Calculated properties

Calculations on KMnO2 [Cmcm] with r2SCAN+U yield a bulk modulus of 41 GPa.
Calculations on K3LaIrO6 [R-3c] with GGA-PBEsol yield a bulk modulus of 46 GPa.
Calculations on TaPt [Pmma] with GGA-PBEsol yield a bulk modulus of 270 GPa.
Calculations on CuNiO2 [I41/amd] with r²SCAN yield a bulk modulus of 188 GPa.
With r²SCAN, we obtain for Pd2Si [P-62m] a bulk modulus of 192 GPa.
With r2SCAN+rVV10, we obtain for Cs3RbTe [Pm-3m] a bulk modulus of 6 GPa.
With r²SCAN, we obtain for Hf2InN [P63/mmc] a bulk modulus of 156 GPa.
Calculations on ScGa3O6 [R3] with r²SCAN yield a bulk modulus of 216 GPa.
Calculations on ordered CsTe0.75Se0.25 [P2/m] with r2SCAN+rVV10 yield a bulk modulus of 16 GPa.
With r²SCAN, we obtain for Y3Pa3Ge2Si9 [Pmm2] a bulk modulus of 108 GPa.
Calculations on AlRuO3 [R32] with r²SCAN yield a bulk modulus of 263 GPa.
Calculations on MoNi6Si [Fm-3m] with r²SCAN yield a bulk modulus of 239 GPa.
Calculations on Tl2GeO3 [Cc] with r²SCAN yield a bulk modulus of 20 GPa.
Calculations on Y2Ni4Al3 [Cmce] with r²SCAN yield a bulk modulus of 119 GPa.
With r2SCAN+U, we obtain for KCu3Ni3Sc(P2O7)4 [P1] a bulk modulus of 122 GPa.
With r²SCAN, we obtain for ScGe3 [Cmcm] a bulk modulus of 86 GPa.